Simulation summary

According to WC, ZrTi2Pt3GeSi2 (space group Cm) (remark: doubtful: it includes the strain energy of another functional's geometry) has a ΔE_mix vs. Imm2 Ti3Pt3GeSi2 and Imm2 Zr3Pt3GeSi2 of 10.32 meV/atom.